Computed values

| Formula | Functional | Remark | Result |
|---|---|---|---|
| P63/mmc Ti (0001)/P-6m2 InSe (0001) Schottky contact | r2SCAN+rVV10 with HSE06 band edges | this method failed a lab check: a barrier's change between two metals on one substrate | Φ_Bn 0.640 eV; Φ_Bp 0.462 eV |
| P-3m1 ZrS2 (0001)/Fd-3m Si (111) interface | r2SCAN+rVV10 | - | shortest film–substrate distance 2.20 Å |
| I41/amd HfSiO4 (110) covered by Fm-3m MgO (100) | r2SCAN+rVV10 with HSE06 band edges | - | valence band step from HfSiO4 to MgO 1.79 eV; conduction band step from HfSiO4 to MgO 1.19 eV |
| P63/mmc Mg (0001)/P-4m2 Ga2AsP (112) [zincblende (110)] interface | r2SCAN+rVV10 | this method failed a lab check: work of separation | separation work 1.12 J m⁻² |
| P-4m2 AlGaAs2(100) [zincblende (110)] on P-3m1 HfS2(0001) | r2SCAN+rVV10 | - | separation work 0.219 J m⁻²; shortest film–substrate distance 3.26 Å; interface dipole (ID) -0.191 eV |
| Pm-3m HoRh (100)/Fm-3m TaN (100) interface | r2SCAN+rVV10 | - | separation work 2.94 J m⁻²; shortest film–substrate distance 2.13 Å; work function difference (HoRh minus TaN) 1.01 eV |
| P4/nmm NaMgAs(101) on P41212 TeO2(100) | r2SCAN+rVV10 | - | separation work 1.39 J m⁻²; shortest film–substrate distance 1.96 Å; interface dipole (ID) -0.592 eV |
| Mo3Nb/HfO2 gate stack | r2SCAN with HSE06 band edges | a learned potential made the glass; doubtful | Φ_Bp 4.02 eV |